r2SCAN predicts that CuBeCr4S8 in F-43m has an interband imaginary permittivity ε″ at 3 eV of 9.4 and an interband imaginary permittivity ε″ at 5 eV of 6.3. r2SCAN gives AlBa₂Te₃O₁₂ in R-3m an interband imaginary permittivity ε″ at 0.5 eV of 0.12, an interband imaginary permittivity ε″ at 0.75 eV of 1.5, an interband imaginary permittivity ε″ at 1 eV of 0.86, an interband imaginary permittivity ε″ at 1.25 eV of 0.48, an interband imaginary permittivity ε″ at 1.5 eV of 0.25 and an interband imaginary permittivity ε″ at 2 eV of 0.05. r2SCAN gives TiEuN₂ in Pmmn an interband imaginary permittivity ε″ at 3 eV of 5.6 and an interband imaginary permittivity ε″ at 5 eV of 6.7. r2SCAN predicts that Zn₃Pt₂Sr₄ in C2/m has an interband imaginary permittivity ε″ at 3 eV of 5.0 and an interband imaginary permittivity ε″ at 5 eV of 3.7. r2SCAN predicts that Zn₅Y₄Ca in P4/mmm has an interband imaginary permittivity ε″ at 0.5 eV of 32, an interband imaginary permittivity ε″ at 0.75 eV of 21, an interband imaginary permittivity ε″ at 1 eV of 20, an interband imaginary permittivity ε″ at 1.25 eV of 17, an interband imaginary permittivity ε″ at 1.5 eV of 17 and an interband imaginary permittivity ε″ at 2 eV of 16. r2SCAN gives half-Heusler BiNiMg an interband imaginary permittivity ε″ at 3 eV of 23 and an interband imaginary permittivity ε″ at 5 eV of 12. r2SCAN gives MoVB in Pnma an interband imaginary permittivity ε″ at 3 eV of 20 and an interband imaginary permittivity ε″ at 5 eV of 14. r2SCAN gives B11 AgZr an interband imaginary permittivity ε″ at 3 eV of 11 and an interband imaginary permittivity ε″ at 5 eV of 7.2. r2SCAN gives Ag6GaAl in R-3 an interband imaginary permittivity ε″ at 3 eV of 6.9 and an interband imaginary permittivity ε″ at 5 eV of 4.0. r2SCAN+rVV10 gives Mn₂AsTe₂ in R-3m an interband imaginary permittivity ε″ at 3 eV of 8.3 and an interband imaginary permittivity ε″ at 5 eV of 7.1. r2SCAN predicts that Y2Ti2Ge2C in I4/mmm has an interband imaginary permittivity ε″ at 3 eV of 12 and an interband imaginary permittivity ε″ at 5 eV of 8.3. r2SCAN predicts that IrRh₄La₂B₄ in Fmmm has an interband imaginary permittivity ε″ at 0.5 eV of 27, an interband imaginary permittivity ε″ at 0.75 eV of 22, an interband imaginary permittivity ε″ at 1 eV of 26, an interband imaginary permittivity ε″ at 1.25 eV of 34, an interband imaginary permittivity ε″ at 1.5 eV of 23 and an interband imaginary permittivity ε″ at 2 eV of 20. r2SCAN+rVV10 gives zirconium ditelluride in C2/m an interband imaginary permittivity ε″ at 0.5 eV of 7.3, an interband imaginary permittivity ε″ at 0.75 eV of 11, an interband imaginary permittivity ε″ at 1 eV of 9.8, an interband imaginary permittivity ε″ at 1.25 eV of 11, an interband imaginary permittivity ε″ at 1.5 eV of 11 and an interband imaginary permittivity ε″ at 2 eV of 10. r2SCAN predicts that Ni₆Mg₂BC in Fm-3m has an interband imaginary permittivity ε″ at 0.5 eV of 54, an interband imaginary permittivity ε″ at 0.75 eV of 49, an interband imaginary permittivity ε″ at 1 eV of 34, an interband imaginary permittivity ε″ at 1.25 eV of 28, an interband imaginary permittivity ε″ at 1.5 eV of 16 and an interband imaginary permittivity ε″ at 2 eV of 14. r2SCAN gives Zn₃Ag₂Pd in P4/mmm an interband imaginary permittivity ε″ at 0.5 eV of 58, an interband imaginary permittivity ε″ at 0.75 eV of 29, an interband imaginary permittivity ε″ at 1 eV of 11, an interband imaginary permittivity ε″ at 1.25 eV of 6.6, an interband imaginary permittivity ε″ at 1.5 eV of 3.7 and an interband imaginary permittivity ε″ at 2 eV of 1.8. r2SCAN gives RhRuSrSb₂ in I-4m2 an interband imaginary permittivity ε″ at 3 eV of 8.6 and an interband imaginary permittivity ε″ at 5 eV of 6.5. r2SCAN predicts that Ca3Au8Bi in P3m1 has an interband imaginary permittivity ε″ at 3 eV of 8.5 and an interband imaginary permittivity ε″ at 5 eV of 5.8. r2SCAN predicts that La2Ag3Al5 in P-4m2 has an interband imaginary permittivity ε″ at 3 eV of 11 and an interband imaginary permittivity ε″ at 5 eV of 5.9. r2SCAN predicts that CuNiFe₂ in P4mm has an interband imaginary permittivity ε″ at 0.5 eV of 55, an interband imaginary permittivity ε″ at 0.75 eV of 37, an interband imaginary permittivity ε″ at 1 eV of 30, an interband imaginary permittivity ε″ at 1.25 eV of 23, an interband imaginary permittivity ε″ at 1.5 eV of 28 and an interband imaginary permittivity ε″ at 2 eV of 19. r2SCAN predicts that CuYCaSi₃ in Fmmm has an interband imaginary permittivity ε″ at 3 eV of 12 and an interband imaginary permittivity ε″ at 5 eV of 8.6. r2SCAN gives ZnIrRh₆ in C2/m an interband imaginary permittivity ε″ at 3 eV of 16 and an interband imaginary permittivity ε″ at 5 eV of 4.8. r2SCAN gives LiAm2O3 in Immm an interband imaginary permittivity ε″ at 0.5 eV of 16, an interband imaginary permittivity ε″ at 0.75 eV of 11, an interband imaginary permittivity ε″ at 1 eV of 8.1, an interband imaginary permittivity ε″ at 1.25 eV of 8.4, an interband imaginary permittivity ε″ at 1.5 eV of 5.2 and an interband imaginary permittivity ε″ at 2 eV of 3.8. r2SCAN predicts that PdIr₉W₂ in P4/mmm has an interband imaginary permittivity ε″ at 3 eV of 27 and an interband imaginary permittivity ε″ at 5 eV of 10. r2SCAN gives Zn₃PdZr₄ in P4/mmm an interband imaginary permittivity ε″ at 3 eV of 12 and an interband imaginary permittivity ε″ at 5 eV of 7.6.